First-principles data

Pd$_{4}$GeSi in P4mm | r2SCAN | density of states within about 0.2 eV of the Fermi level: 0.158 states/eV per atom | Drude plasma energy (mean over directions): 3.366 eV | Drude plasma energy (in the basal plane): 3.479 eV | Drude plasma energy (along c): 3.126 eV | resistivity times mean free path, ρλ (mean over directions): 31.19 10⁻¹⁶ Ω m² | resistivity times mean free path, ρλ (in the basal plane): 28.33 10⁻¹⁶ Ω m²
dhcp palladium, under uniaxial strain of +1.6% in the [11$\bar{2}$0] direction, other dimensions fixed | LAK | density of states within about 0.2 eV of the Fermi level: 2.352 states/eV per atom | mean Fermi velocity: 2.083 10⁵ m/s | energy relative to the unstrained cell: 2.235 meV/atom | uniaxial stress, positive in tension: 2.166 GPa
Sn$_{4}$SiGe$_{3}$ in P3m1 | optB88-vdW | density of states within about 0.2 eV of the Fermi level: 0.036 states/eV per atom
L12 TiPt$_{3}$ in Pm$\bar{3}$m | PBEsol | density of states within about 0.2 eV of the Fermi level: 0.424 states/eV per atom | mean Fermi velocity: 2.593 10⁵ m/s
VIrPd in P6$_{3}$/mmc | PBEsol | density of states within about 0.2 eV of the Fermi level: 1.190 states/eV per atom | shear modulus (Hill average): 86.87 GPa | Young's modulus (Hill average): 235.5 GPa | elastic constant C11: 425.9 GPa | elastic constant C12: 258.7 GPa | elastic constant C13: 138.2 GPa
Mo3Ir in P2/m | MGGAC | density of states within about 0.2 eV of the Fermi level: 0.924 states/eV per atom | mean Fermi velocity: 4.298 10⁵ m/s
Pt$_{5}$GaP in P4/mmm | HSE06 | density of states within about 0.2 eV of the Fermi level: 0.106 states/eV per atom
Hf3Mo in Immm | LDA | density of states within about 0.2 eV of the Fermi level: 0.977 states/eV per atom | mean Fermi velocity: 3.846 10⁵ m/s
Lu$_{2}$SbTe in R3m | vdW-DF-cx | density of states within about 0.2 eV of the Fermi level: 0.569 states/eV per atom | mean Fermi velocity: 3.745 10⁵ m/s
RbMoTeO$_{6}$ in P312, under uniaxial strain of -1% in the [0001] direction | HSE06 | density of states within about 0.2 eV of the Fermi level: 0.167 states/eV per atom
Ti4IrAg in P4/mmm | PBEsol+SOC | density of states within about 0.2 eV of the Fermi level: 0.549 states/eV per atom
HfTiAl4 in F-43m | r2SCAN | density of states within about 0.2 eV of the Fermi level: 0.338 states/eV per atom | resistivity times mean free path, ρλ (mean over directions): 70.18 10⁻¹⁶ Ω m²
Ti$_{2}$Ag in I4/mmm, under uniaxial strain of -1% in the [100] direction | GAM | density of states within about 0.2 eV of the Fermi level: 0.814 states/eV per atom | mean Fermi velocity: 2.905 10⁵ m/s | energy relative to the unstrained cell: 1.266 meV/atom | uniaxial stress, positive in tension: -1.149 GPa
BaSnZnSb2 in Cmc21 | HSE06 | density of states within about 0.2 eV of the Fermi level: 0.078 states/eV per atom
ScSb (scandium monoantimonide) in P6$_{3}$/mmc, at p = 0.5 GPa | r2SCAN | density of states within about 0.2 eV of the Fermi level: 0.189 states/eV per atom | mean Fermi velocity: 4.950 10⁵ m/s | Drude plasma energy (mean over directions): 2.270 eV | Drude plasma energy (in the basal plane): 2.400 eV | Drude plasma energy (along c): 1.985 eV | resistivity times mean free path, ρλ (mean over directions): 55.64 10⁻¹⁶ Ω m²
TaWMo$_{4}$ in Cmmm, (010) plane strained biaxially by -3%, remaining dimensions unchanged | r2SCAN | density of states within about 0.2 eV of the Fermi level: 0.439 states/eV per atom | energy relative to the unstrained cell: 62.92 meV/atom | mean in-plane stress, positive in tension: -22.57 GPa